Calculated properties

## Rh (Fm$\bar{3}$m), off-center F_Rh defect, 108 atoms in the defect-free supercell
r²SCAN results
middle principal value of the elastic dipole tensor: -1.0 eV
highest principal value of the elastic dipole tensor: -0.9 eV